DFT results

Within B3LYP-D4/C-PCM, Zn(OH)(H2O)2-OSn(OH)3 dissolved in water (before any attack on the bond shown by the dash) is found to have a distance between the central Zn and the leaving O of 1.940 angstrom. the intermediate in the aqueous cleavage of the Zn-O bond of Zn(OH)(H2O)2-OZn(OH)(H2O)2 (a cluster model of an oxide of In, Ga, Zn or Sn, such as IGZO or ITO) by HCl (3 further explicit waters, etchant at 1 mol/L, its parts already together, a path on which the metal first binds the new group; at this point: with the bond whole and a new group other than water on the metal) was studied in B3LYP-D4/C-PCM, where its distance between the central Zn and the leaving O equals 1.990 angstrom, its zinc–chlorine distance in the new bond equals 2.266 angstrom and its angle between the newly formed bond and the leaving-group bond equals 116 deg. gaseous ZnO⁺ (doublet, cation of: zinc monoxide) was studied in ωB97X-D3(BJ), where its internuclear separation R(Zn–O) equals 1.792 angstrom. Within B3LYP-D4/C-PCM, the second intermediate in the aqueous cleavage of the Zn-O bond of Zn(OH)(H2O)2-OIn(OH)2(H2O) (a cluster model of an oxide of In, Ga, Zn or Sn, such as IGZO or ITO) by HF2⁻ (3 further explicit waters, etchant at 1 mol/L, a path on which the metal first binds the new group; at this point: with the bond whole and a new group other than water on the metal) is found to have a distance between the central Zn and the leaving O of 1.967 angstrom. the intermediate in the aqueous cleavage of the Zn-O bond of Zn(OH)(H2O)2-OSn(OH)3 (a cluster model of an oxide of In, Ga, Zn or Sn, such as IGZO or ITO) by F⁻ (3 further explicit waters, etchant at 1 mol/L, a path on which the metal first binds the new group; at this point: with the bond whole and a new group other than water on the metal) was studied in B3LYP-D4/C-PCM, where its distance between the central Zn and the leaving O equals 2.003 angstrom, its zinc–fluorine distance in the new bond equals 1.913 angstrom and its angle between the newly formed bond and the leaving-group bond equals 135 deg. Within B3LYP-D4/C-PCM, the intermediate in the aqueous cleavage of the Zn-O bond of Zn(OH)(H2O)2-OGa(OH)2(H2O) (a cluster model of an oxide of In, Ga, Zn or Sn, such as IGZO or ITO) by F⁻ (3 further explicit waters, etchant at 1 mol/L, a path on which the metal first binds the new group; at this point: with the bond whole and a new group other than water on the metal) is found to have a distance between the central Zn and the leaving O of 2.037 angstrom, a zinc–fluorine distance in the new bond of 1.922 angstrom and an angle between the newly formed bond and the leaving-group bond of 104 deg. Within PBE0-D3(BJ), gaseous Zn(OiPr)2 is found to have a Zn-L bond length (L bound through O) of 1.759 angstrom, a q_IAO of the central Zn of 1.40 e and a q(Zn) of the central atom from Bader analysis of 1.21 e. Within ωB97X-D3(BJ), gaseous Zn(OEt)⁻ (singlet, anion of: ethoxozinc) is found to have an internuclear separation R(Zn–O) of 2.003 angstrom. the second transition state in the aqueous cleavage of the Zn-O bond of Zn(OH)(H2O)2-OIn(OH)2(H2O) (a cluster model of an oxide of In, Ga, Zn or Sn, such as IGZO or ITO) by H2O2 (keeping its O-O bond) (3 further explicit waters, etchant at 1 mol/L, a path on which the metal first binds the new group; at this point: Zn-O breaks) was studied in B3LYP-D4/C-PCM, where its distance between the central Zn and the leaving O equals 2.553 angstrom and its magnitude of the imaginary wavenumber equals 99 cm-1. the second transition state in the aqueous cleavage of the Zn-O bond of Zn(OH)(H2O)2-OZn(OH)(H2O)2 (a cluster model of an oxide of In, Ga, Zn or Sn, such as IGZO or ITO) by F⁻ (3 further explicit waters, etchant at 1 mol/L, a path on which the metal first binds the new group; at this point: Zn-O breaks) was studied in B3LYP-D4/C-PCM, where its distance between the central Zn and the leaving O equals 2.928 angstrom and its magnitude of the imaginary wavenumber equals 76 cm-1. Within B3LYP-D4/C-PCM, the second transition state in the aqueous cleavage of the Zn-O bond of Zn(OH)(H2O)2-OZn(OH)(H2O)2 (a cluster model of an oxide of In, Ga, Zn or Sn, such as IGZO or ITO) by HF (3 further explicit waters, etchant at 1 mol/L, a path on which the metal first binds the new group; at this point: Zn-O breaks) is found to have a distance between the central Zn and the leaving O of 2.597 angstrom and a magnitude of the imaginary wavenumber of 93 cm-1. the second intermediate in the aqueous cleavage of the Zn-O bond of Zn(OH)(H2O)2-OSn(OH)3 (a cluster model of an oxide of In, Ga, Zn or Sn, such as IGZO or ITO) by HF with H3O⁺ (3 further explicit waters, etchant at 1 mol/L, its parts already together, a path on which the metal first binds the new group; at this point: with the bond whole and a new group other than water on the metal) was studied in B3LYP-D4/C-PCM, where its distance between the central Zn and the leaving O equals 2.320 angstrom, its zinc–fluorine distance in the new bond equals 1.935 angstrom and its angle between the newly formed bond and the leaving-group bond equals 88 deg. the first transition state in the aqueous cleavage of the Zn-O bond of Zn(OH)(H2O)2-OGa(OH)2(H2O) (a cluster model of an oxide of In, Ga, Zn or Sn, such as IGZO or ITO) by F⁻ (3 further explicit waters, etchant at 1 mol/L, a path on which the metal first binds the new group; at this point: Zn-F forms) was studied in B3LYP-D4/C-PCM, where its distance between the central Zn and the leaving O equals 1.995 angstrom, its magnitude of the imaginary wavenumber equals 107 cm-1, its internuclear distance of the nascent Zn–F bond equals 2.506 angstrom and its angle θ between the incipient bond and the bond to the leaving group (LG) equals 85 deg. Within ωB97X-D3(BJ), gaseous Zn(dmae)2 (name: bis(2-dimethylaminoethoxo)zinc) is found to have a distance between the central Zn atom and a coordinating O atom of 1.883 angstrom, a distance between the central Zn atom and a coordinating N atom of 2.158 angstrom, a ∠N–Zn–N of 123 deg, a smallest nitrogen–zinc–oxygen angle of 87 deg, a widest angle at zinc between Zn–N and Zn–O bonds of 106 deg and a ∠O–Zn–O of 152 deg. Within ωB97X-D3(BJ), the reactant complex of the gas-phase ligand exchange Pt(acac)2 + Zn(C2H5)2 → Pt(C2H5)(acac) + Zn(C2H5)(acac) (singlet; acac: acetylacetonate) is found to have a Zn–O distance (bond formed in the reaction) of 2.42 angstrom and a MBO of the Zn–O bond that forms in the reaction of 0.06. Within B3LYP-D4/C-PCM, the third transition state in the aqueous cleavage of the Zn-O bond of Zn(OH)(H2O)2-OZn(OH)(H2O)2 (a cluster model of an oxide of In, Ga, Zn or Sn, such as IGZO or ITO) by two HF (3 further explicit waters, etchant at 1 mol/L, its parts already together, a path on which the metal first binds the new group; at this point: Zn-O breaks) is found to have a distance between the central Zn and the leaving O of 2.959 angstrom and a magnitude of the imaginary wavenumber of 86 cm-1.